compound  method  remark  result
amorphous zirconium barium tantalum aluminum oxide (Ba/(Zr+Ba+Ta+Al) = 0.29, Ta/(Zr+Ba+Ta+Al) = 0.23, Al/(Zr+Ba+Ta+Al) = 0.05)  r2SCAN with HSE06's shift  a learned potential made the glass  calculated Tauc gap energy ET 5.229 eV; refractive index at 633 nm 1.986
amorphous Ge-Te-Se (35 at.% Te and 30 at.% Se, balance Ge)  r2SCAN with HSE06's shift  a learned potential made the glass; this method failed a lab check: Tauc gap, between like materials  calculated Tauc gap energy ET 0.818 eV
amorphous hafnium magnesium lutetium oxide (Mg/(Hf+Mg+Lu) = 0.24, Lu/(Hf+Mg+Lu) = 0.06)  r2SCAN with HSE06's shift  a learned potential made the glass  calculated Tauc gap energy ET 5.419 eV; refractive index at 633 nm 2.018
amorphous aluminum titanium magnesium oxide (Ti/(Al+Ti+Mg) = 0.4, Mg/(Al+Ti+Mg) = 0.09)  r2SCAN with HSE06's shift  a learned potential made the glass  calculated Tauc gap energy ET 4.375 eV; refractive index at 633 nm 1.984